First-principles data

We ran r2SCAN+rVV10 on polar orthorhombic (Pca21) Hf0.5Zr0.5O2 with Ti on 6.25% of the cation sites ((001) film at -2% biaxial strain, one quasi-random Hf15Zr15Ti2O64 cell) and found that its average Bader charge of Ti is 2.36 e, its average Bader charge of Hf is 2.72 e, its average Bader charge of Zr is 2.69 e and its average Bader charge of O is -1.34 e. When non-polar orthorhombic (Pbcn) HfO2 with Ti on 6.25% of the cation sites (clamped to the polar phase's (111) plane at +1% biaxial strain, in its own lowest orientation, one quasi-random Hf30Ti2O64 cell) is calculated with r2SCAN+rVV10, the average Bader charge of Ti is 2.37 e, the average Bader charge of Hf is 2.74 e and the average Bader charge of O is -1.36 e.